DFT results

Calculations on a Zn atom (bonded to 4 O; 3.43 Å from the defect) at interstitial H (charge -1; as a hydroxyl; nearest metals Zn at 2.4 Å, Ga at 2.5 Å, In at 2.5 Å, In at 2.8 Å and Ga at 3.2 Å) in low-density a-InGaZnO4 (ρ = 5.53 g/cm³) with HSE06 on r²SCAN geometries (remark: such values missed their lab check; a learned potential made the glass; metals trap two of the electrons, and in HSE06 such forms are almost never as stable as charge +1; includes a lasting rearrangement of the glass) yield a zinc-67 quadrupolar coupling C_Q of -21.1 MHz.